Computed values

crystal; symmetry; system; theory; mean radial displacement of the defect's first coordination shell (positive outward) [Å]; maximum host-atom displacement [Å]
ZrW2; Fd-3m; neutral Zr vacancy, 24-atom cell; DFT (PBEsol); -0.009; 0.023
HfSTe; P-6m2; neutral Te vacancy, 24-atom cell; PBE+D3(BJ); 0.266; 0.468
As₂Hf₃S₃; P6̄2m, hexagonal; neutral point defect V_S, cell size N_atoms = 24; DFT (PBE); 0.127; 0.186
MoP; P3m1, trigonal; neutral point defect V_Mo, biaxially strained by +2.4% in the (0001) plane, cell of 36 atoms; DFT (PBEsol); -0.036; 0.043
diamond cubic Sn; -; neutral point defect V_Sn, cell size N_atoms = 32; DFT (PBEsol); -0.656; 0.656
Ta2NbWAl12; Pmmm; neutral W-on-Ta antisite, 32-atom cell; DFT (PBEsol); -0.011; 0.028
FePd; P6₃/mmc, hexagonal; neutral point defect V_Fe, cell size N_atoms = 36; DFT (PBEsol); 0.000; 0.065
AlGa₃N₄; P3m1, trigonal; neutral point defect V_N (site 2 of 4), biaxially strained by +3% in the (0001) plane, cell of 32 atoms; DFT (PBEsol); -0.050; 0.112